Computed values

compound & case & functional & remark & result \\
\hline
near-interface As dangling bond with two As-Ga back bonds in Al$_{2}$O$_{3}$/As-terminated GaAs(001) & 0.7 Å into the GaAs from interface 1, the upper As-terminated (001) face of GaAs against Al2O3, total charge +1, reaction: As-H + H in a bond of the channel → bare As + H2 & r2SCAN & one path at one site in one model; the bonds that change differ from those named; an end point may not be fully relaxed; a higher saddle may be missing; more than one step, with one saddle converged; not checked against measurements & energy of the transition state relative to the neutral dangling bond alone, H2 in the gas and a hole at the valence edge of GaAs 0.82 eV \\
Ga dangling bond back-bonded to three As atoms near the HfO$_{2}$/GaAs(110) interface & 1.0 Å into the GaAs from interface 2, the lower (110) face of GaAs against HfO2, total charge +1, reaction: Ga-H + H on an anion → bare Ga + H2 & r2SCAN & one path at one site in one model; not checked against measurements & energy of the transition state relative to the neutral dangling bond alone, H2 in the gas and a hole at the valence edge of GaAs -0.16 eV; energy of the final state relative to the neutral dangling bond alone, H2 in the gas and a hole at the valence edge of GaAs -0.66 eV \\